First-principles data

AsTeSe₂ (space group #1) by r2SCAN+D4 => crystal density 4.45 g/cm^3, energy relative to competing phases 58 meV atom⁻¹
Mo6Fe3NiN2 (space group P21) by r2SCAN => crystal density 9.23 g/cm^3, energy relative to competing phases 39 meV atom⁻¹, atomisation energy per atom 5.34 eV per atom, electronic density of states at the Fermi level N(EF) 0.56 per eV per atom
La2CuO4 (space group Cmce) by r2SCAN+rVV10 => crystal density 7.15 g/cm^3, energy relative to competing phases 15 meV atom⁻¹, atomisation energy per atom 6.34 eV per atom; vs observed: density 7.03 g/cm³ (single crystal, annealed in N2)
1T-HfSe₂ (space group #164) by r2SCAN+D4 => crystal density 7.24 g/cm^3, energy relative to competing phases -222 meV atom⁻¹; vs observed: density 7.46 g/cm³